Ga₂TaSbO₈ [Cmmm, no. 65], germanium-on-gallium substitution (Ge_{Ga}), 1 in 8 by r²SCAN+D3(BJ)-ATM (remark: doubtful: the moment doesn't fit the electron count, so bands are partly filled on this k-mesh) -> net spin moment of the cell 0.554 μB, largest spin moment on one atom 0.077 μB
ZnS [Cm], Co substituting for Zn (site 2 of 5), 1 in 15 by MS0 -> net spin moment of the cell 3 μB, largest spin moment on one atom 2.532 μB
Ag₂ZnGeTe₄ [I4̄, no. 82], vanadium-on-germanium substitution, 1 in 4 by AM05 -> net spin moment of the cell 1 μB, largest spin moment on one atom 1.469 μB
beta-yttrium disilicate, niobium-on-silicon substitution (Nb_{Si}), 1 in 6 by DFT-PBEsol -> net spin moment of the cell 1 μB
Cd₇Se₂Te₅ [R3m, no. 160], neutral hydrogen interstitial (Hᵢ), 42-atom cell by WC (remark: doubtful: the moment doesn't fit the electron count, so bands are partly filled on this k-mesh) -> net spin moment of the cell 0.561 μB, largest spin moment on one atom 0.152 μB
Sr₂SnO₄ (strontium orthostannate) [P4₂/ncm, no. 138], sodium-on-tin substitution (Na_{Sn}), 1 in 4 by AM05 -> net spin moment of the cell 3.002 μB, largest spin moment on one atom 0.516 μB
RbCuO [I4/mmm, no. 139], radium-on-rubidium substitution (Ra_{Rb}), 1 in 12 by DFT-HSE06 (remark: doubtful) -> net spin moment of the cell 0.250 μB, largest spin moment on one atom 0.010 μB
MnCr₂Se₄ [P1̄, no. 2], neutral chromium monovacancy (V_{Cr}), 28-atom cell by TASK (remark: doubtful: the moment doesn't fit the electron count, so bands are partly filled on this k-mesh) -> net spin moment of the cell 2.19 μB, largest spin moment on one atom 4.226 μB
ε-InSe [P-6m2], V substituting for Se (site 1 of 2), 1 in 16 by rVV10 (remark: doubtful: the moment doesn't fit the electron count, so bands are partly filled on this k-mesh) -> net spin moment of the cell 3.222 μB, largest spin moment on one atom 2.630 μB
TaTe₄ (tantalum tetratelluride) [P4/mcc, no. 124], vanadium-on-tantalum substitution, 1 in 8 by PBEsol+U (remark: doubtful: the moment doesn't fit the electron count, so bands are partly filled on this k-mesh) -> net spin moment of the cell 1.676 μB, largest spin moment on one atom 1.970 μB
CsPb₂Cl₅ [Immm, no. 71], neutral chlorine monovacancy (V_{Cl}) (4-fold site), 32-atom cell by SCAN+rVV10 -> net spin moment of the cell 1 μB, largest spin moment on one atom 0.148 μB
NaInGe2O6 [C2/c], N substituting for O (2-fold site), 1 in 24 by DFT-r2SCAN -> net spin moment of the cell 1 μB